Simulation summary

1. cubic Rb2LiCeI6 (Fm-3m): r²SCAN+U saturation magnetization 0.026 T
2. tetragonal Ac2MnScO6 (P4/mmm): r²SCAN+U saturation magnetization 0.35 T, DOS spin polarization at E_F 100 %
3. monoclinic MoP2O7 (P21/c): r²SCAN+U saturation magnetization 0.17 T
4. trigonal PbPaCl6 (P-31c): r²SCAN+rVV10 saturation magnetization 0.048 T
5. tetragonal MnNi12Ge3 (P4/mmm): DFT-r2SCAN saturation magnetization 0.47 T, DOS spin polarization at E_F -54 %
6. tetragonal Fe4Al2C (I41/amd): DFT-r2SCAN saturation magnetization 0.29 T, DOS spin polarization at E_F 22 %
7. Na3Mn2ZrSe6 (C2/m): DFT-r2SCAN saturation magnetization 0.39 T, DOS spin polarization at E_F 100 %
8. tetragonal U6Ni (I4/mcm): DFT-r2SCAN saturation magnetization 0.14 T, DOS spin polarization at E_F 13 %
9. MgMnF4 (Cmmm): r²SCAN+U saturation magnetization 0.81 T
10. Ba2Cu3O4Cl2 (I4/mmm): r²SCAN+U saturation magnetization 0.055 T
11. C38H30CuN4O4 (P-1): r²SCAN+rVV10 saturation magnetization 0.016 T
12. monoclinic Na3LaU2Se6 (C2/m): r²SCAN+rVV10 saturation magnetization 0.22 T
13. hexagonal BaMn2Al9 (P6/mmm): DFT-r2SCAN saturation magnetization 0.20 T, DOS spin polarization at E_F -41 %
14. orthorhombic Cr2CoB2 (Cmmm): DFT-r2SCAN saturation magnetization 1.15 T, DOS spin polarization at E_F 16 %
15. HfTiIrCu (F-43m): DFT-r2SCAN saturation magnetization 0.016 T, DOS spin polarization at E_F -2 %
16. orthorhombic VNiRhIr (Pmmm): DFT-r2SCAN saturation magnetization 0.14 T, DOS spin polarization at E_F -17 %
17. tetragonal Ti3Fe4Ga (P4/mmm): DFT-r2SCAN saturation magnetization 0.45 T, DOS spin polarization at E_F -3 %
18. monoclinic La8Ir4Pt (C2/m): DFT-r2SCAN saturation magnetization 0.013 T, DOS spin polarization at E_F 2 %
19. AgMg2SnSe4 (I-42m): r²SCAN+rVV10 saturation magnetization 0.041 T, DOS spin polarization at E_F 14 %
20. triclinic Ni7RhPt2 (P-1): DFT-r2SCAN saturation magnetization 0.65 T, DOS spin polarization at E_F -65 %
21. tetragonal NpCr2Si2C (P4/mmm): DFT-r2SCAN saturation magnetization 0.99 T, DOS spin polarization at E_F 19 %
22. Mn5V4O12 (C2/c): r²SCAN+U saturation magnetization 0.15 T
23. Mn4Co3Pt (Pmmm): DFT-r2SCAN saturation magnetization 2.00 T, DOS spin polarization at E_F 84 %
24. tetragonal NiPd2Pt5 (I4/mmm): DFT-r2SCAN saturation magnetization 0.22 T, DOS spin polarization at E_F -11 %